First-principles data

Q: What does PBE0-D3(BJ) give for the gas-phase reaction BiBr2 → BiBr + Br?
A: The interatomic distance from bismuth to the bromine atom of the leaving ligand in the reactant is 2.575 angstrom, the sum of Wiberg-Mayer bond orders to the leaving ligand is 0.97, the relaxed force constant of the cleaved bond, before cleavage is 172 N/m, the atoms-in-molecules (AIM) charge on the leaving ligand in the reactant is -0.46 e and the electronic dissociation energy to unrelaxed fragments is 277 kJ/mol.